1. Sc6Si2C [Fm-3m]: r2SCAN meta-GGA energy of formation -0.57 eV/atom
2. Sc6Si2TeSe3 [#12]: r2SCAN meta-GGA energy of formation -1.43 eV/atom
3. MnCrS4 [P2/m]: r²SCAN+rVV10 energy of formation -0.78 eV/atom
4. Ca3Mg2Zn9 intermetallic [#71]: r2SCAN meta-GGA energy of formation -0.26 eV/atom